Calculated properties

formula, space group, theory, bulk modulus [GPa]
Ge3Sn2SiN8, #6, GGA-PBE, 120